Calculated properties

DD-RSH-CAM gives a Rh(Ge) center in ordered GeSe0.25S0.75 [P-1, triclinic] (ordered alloy, Wyckoff position 2i with 2 S and 1 Se neighbors at an average distance of 2.48 Å) (remark: a lower state may be missing) a zero phonon line (hole capture at charge -1) of 0.82 eV, a relaxation energy (hole capture at charge -1) of 0.35 eV, a mean phonon energy (hole capture at charge -1) of 24 meV, a lower bound on the Huang Rhys factor (hole capture at charge -1) of 14.6, a classical barrier to nonradiative capture (hole capture at charge -1) of 0.16 eV and an emission peak if radiative (hole capture at charge -1) of 0.47 eV.
r²SCAN+rVV10 on rev-vdW-DF2 geometries predicts that an ordered monolayer of the thiol C6HF5S (R-SH → RS* + ½ H2, R = pentafluorophenyl) on clean Ag(111) single-crystal surface (remark: not checked against measurements; without the metal adatoms that real thiolates bind; a small difference, which magnifies errors) has a reaction energy per added molecule (on going from 2.78 to 3.47 per nm², negative if favourable) of -1.4 eV and a reaction energy per added molecule (on going from 3.47 to 3.97 per nm², negative if favourable) of -0.7 eV.
HISS gives V(N)-Ga(Al) in w-aluminium nitride (total magnetic moment 0 μB for q = -1 and 1 μB for q = -2, metastable configuration at q = -1) (remark: a lower electronic state was found; the carrier changes its orbital on the way; such barriers missed their lab check, and real ones can be far lower) a Marcus capture barrier (electron capture at charge -1) of 0.00 eV.
rev-vdW-DF2 predicts that an ordered monolayer of the thiol C12H23F3S (R-SH → RS* + H*, R = 12,12,12-trifluorododecyl, H* on a surface anion) on bare GaN(10-10) surface (4.06 molecules/nm², 2 per cell) (remark: not checked against measurements) has a reaction energy per molecule (from the uncoated surface and the gas, negative if favourable) of -3.66 eV and a reaction energy per area (from the uncoated surface and the gas, negative if favourable) of -14.8 eV/nm².